Calculated properties

Calculations on the gas-phase reaction BH2N(C(CH3)(NCH(CH3)2))(CH(CH3)2) → BH2N(C(CH3)(NCH(CH3)2))(CHCH3) + CH3 with ωB97M(2)//PBE0-D3(BJ) (remark: not checked against measurements) yield a reaction enthalpy at 298 K of 332.9 kJ/mol.

Calculations on the gas-phase reaction Al(CH3)3 + HCOOH → Al(HCOO)(CH3)2 + CH4 with PBE0-D3(BJ)//ωB97X-D3(BJ) yield a reaction enthalpy at 298 K of -207.6 kJ/mol.

With PBE0-D3(BJ)//ωB97X-D3(BJ), we obtain for BCl3 + SiF2 → BCl2SiClF2 (insertion, gas phase) a reaction enthalpy at 298 K of -151.1 kJ/mol.

Calculations on the gas-phase reaction AlH2(NHtBu) → AlH2(NH2) + Me2C=CH2 with ωB97M-V//PBE0-D3(BJ) (remark: not checked against measurements) yield a reaction enthalpy at 298 K of 58.2 kJ/mol, a Gibbs energy of reaction at 298 K and 1 bar of 7 kJ/mol, a Gibbs energy of reaction at 500 K and 1 bar of -29 kJ/mol and a Gibbs energy of reaction at 700 K and 1 bar of -64 kJ/mol.

With CCSD(T)//ωB97X-D3(BJ), we obtain for TaCl5 + SiH2 → Ta(SiH2Cl)Cl4 (insertion, gas phase) (remark: the same calculation in ωB97M-V missed its lab check on transition metals' reaction enthalpies; the bond is only partly broken in the product) a reaction enthalpy at 298 K of -196.7 kJ/mol.

Calculations on the gas-phase reaction Zr(NMe2)3(NEtMe) → Zr(NHMe)(NMe2)3 + C2H4 with r2SCAN-D4//PBE0-D3(BJ) (remark: not checked against measurements) yield a reaction enthalpy at 298 K of 93.3 kJ/mol.

With ωB97M-V//PBE0-D3(BJ), we obtain for the gas-phase reaction SnH3(tBu) → SnH2 + isobutane (remark: not checked against measurements) a reaction enthalpy at 298 K of 48.5 kJ/mol, a Gibbs energy of reaction at 298 K and 1 bar of 2 kJ/mol, a Gibbs energy of reaction at 500 K and 1 bar of -29 kJ/mol and a Gibbs energy of reaction at 700 K and 1 bar of -58 kJ/mol.

With r2SCAN-D4//ωB97X-D3(BJ), we obtain for the gas-phase reaction Ir(CH2CHCH2)(CO)3 + HCl → IrCl(CO)3 + CH3CHCH2 (remark: the same calculation in ωB97M-V missed its lab check on transition metals' reaction enthalpies) a reaction enthalpy at 298 K of -52.3 kJ/mol.

Calculations on the gas-phase reaction Sc(MeCp)3 → ScH(MeCp)2 + cyclo[C(CH2)CHCHCHCH] with rev-vdW-DF2//PBE0-D3(BJ) (remark: not checked against measurements) yield a reaction enthalpy at 298 K of 213.9 kJ/mol.

With CCSD(T)//PBE0-D3(BJ), we obtain for the gas-phase reaction Hf(iPr)Cl3 → HfHCl3 + propene (remark: not checked against measurements) a reaction enthalpy at 298 K of 120.9 kJ/mol.

Calculations on the gas-phase metathesis AlH(CH3)2 + SiH3N(CH3)2 → AlH(N(CH3)2)(CH3) + SiH3CH3 with CCSD(T)//ωB97X-D3(BJ) (remark: not checked against measurements) yield a reaction enthalpy at 298 K of -52.3 kJ/mol.

With PW6B95-D3(BJ)//ωB97X-D3(BJ), we obtain for the gas-phase ligand exchange VCl4 + Al(CH3)3 → V(CH3)Cl3 + Al(CH3)2Cl (remark: not checked against measurements) a reaction enthalpy at 298 K of -48.3 kJ/mol.

Calculations on the vapor-phase ligand metathesis of VOCl3 with BH3 giving VH(O)Cl2 and BH2Cl with r2SCAN-D4//ωB97X-D3(BJ) (remark: not checked against measurements) yield a reaction enthalpy at 298 K of 47.6 kJ/mol.

Calculations on the gas-phase reaction CH3N(CH3)CHCH2 → CH3NCHCH2 + CH3 with r2SCAN+rVV10//PBE0-D3(BJ) yield a reaction enthalpy at 298 K of 253.8 kJ/mol.

With ωB97M-V//ωB97X-D3(BJ), we obtain for the gas-phase protolysis Sc(N(CH3)2)3 + HCl → Sc(N(CH3)2)2Cl + HN(CH3)2 (remark: this method missed its lab check on transition metals' reaction enthalpies) a reaction enthalpy at 298 K of -128.8 kJ/mol, a Gibbs energy of reaction at 100 °C and 1 bar of -140.1 kJ/mol, a Gibbs energy of reaction at 200 °C and 1 bar of -143.3 kJ/mol, a Gibbs energy of reaction at 300 °C and 1 bar of -146.4 kJ/mol and a Gibbs energy of reaction at 400 °C and 1 bar of -149.4 kJ/mol.

Calculations on the gas-phase reaction AlH2(acac) → AlH(acac) + H (acac: acetylacetonate) with r2SCAN+rVV10//PBE0-D3(BJ) (remark: not checked against measurements) yield a reaction enthalpy at 298 K of 333.0 kJ/mol.